Compound; Symmetry; Case; Theory; Remark; Mean outward shift of the defect site's first shell of neighbours [Å]; Largest shift of a host atom [Å]
Sr3Ga3Ge2TaO14; P321, No. 150; neutral Vac_Sr, 46-atom cell; r2SCAN meta-GGA; -; 0.200; 0.559
Ti7CN6; C2/m; neutral Ti vacancy (site 4 of 4), 42-atom cell; r2SCAN meta-GGA; -; 0.078; 0.115
Ti3ZnCN; P-3m1, No. 164; neutral Vac_C, 48-atom cell; r2SCAN meta-GGA; -; 0.060; 0.062
Ba4Ag3Ga; Pmm2; neutral Ba vacancy (next to 6 Ag and 1 Ga), 32-atom cell; r2SCAN meta-GGA; -; 0.091; 0.303
Ti3Ir2CuGaAl2; Amm2, No. 38; neutral Ti_Ir, 27-atom cell; r2SCAN meta-GGA; -; 0.017; 0.082
Zr4NiCu; P4/mcc, No. 124; neutral Vac_Cu, 24-atom cell; r2SCAN meta-GGA; -; -0.004; 0.051
Ga8P7As; P3m1, No. 156; neutral Vac_Ga (site 2 of 8), 48-atom cell; r2SCAN meta-GGA; -; -0.142; 0.152
Pd3AuP8; R-3, No. 148; neutral Vac_Pd, 24-atom cell; r2SCAN meta-GGA; -; -0.084; 0.137
AgSbSe3; C2/m, No. 12; neutral Se_Ag, 30-atom cell; r2SCAN meta-GGA; -; 0.052; 0.364
HfTi3Cu2; P4mm; neutral Cu vacancy (13-fold site), 24-atom cell; r2SCAN meta-GGA; -; -0.029; 0.094
Ag3Cu2Al3; P3m1, No. 156; neutral Al_Cu (next to 3 Al and 9 Cu), 32-atom cell; r2SCAN meta-GGA; -; 0.040; 0.144
CoAl2; P4/mmm, No. 123; neutral Vac_Al, 24-atom cell; r2SCAN meta-GGA; -; -0.049; 0.161
Ti2Mo6CN3; C2; neutral Mo vacancy (next to 3 N), 36-atom cell; r2SCAN meta-GGA; -; 0.003; 0.117
Li6CuB4O10; P1; neutral Li vacancy (site 6 of 6), 42-atom cell; r2SCAN meta-GGA; -; 0.127; 1.528
Ag2SnSbTe4; P2/m, No. 10; neutral Ag_Sb, 32-atom cell; r2SCAN meta-GGA; -; -0.012; 0.147
ZrNbTi6Si8; P2/m, No. 10; neutral Vac_Ti (site 1 of 4), 32-atom cell; r2SCAN meta-GGA; -; -0.048; 0.220
SnGe2SSe2; P3m1, No. 156; neutral Vac_Sn (next to 6 Se), 36-atom cell; r2SCAN meta-GGA; -; 0.026; 0.215
WMo3Se6Te2; Cm, No. 8; neutral Te_Se (site 6 of 6), 24-atom cell; r2SCAN+rVV10; -; 0.052; 0.057
Mo10Si5P; C2; neutral Mo vacancy (6-fold site), 32-atom cell; r2SCAN meta-GGA; -; -0.178; 0.245
V4CrFe3; P4/mmm, No. 123; neutral Cr_V (8-fold site), 32-atom cell; r2SCAN meta-GGA; doubtful; 0.035; 0.065
AgCuAl3; I4mm, No. 107; neutral Vac_Cu, 45-atom cell; r2SCAN meta-GGA; -; -0.030; 0.143
AgGa2Se4; P-42m, No. 111; neutral Vac_Se, 28-atom cell; r2SCAN meta-GGA; -; 0.599; 0.718
TiSi4C5; Cm, No. 8; neutral C_Si (site 4 of 4), 30-atom cell; r2SCAN meta-GGA; -; -0.216; 0.234
MoCuAl2; Cmmm, No. 65; neutral Mo_Cu, 32-atom cell; r2SCAN meta-GGA; -; 0.041; 0.079